First-principles data

Compound & Space group & Theory & Mean atomic volume [Å³ per atom] \\
\hline
PtLiKF6 & P312 & SevenNet-0 (machine-learned potential) & 16 \\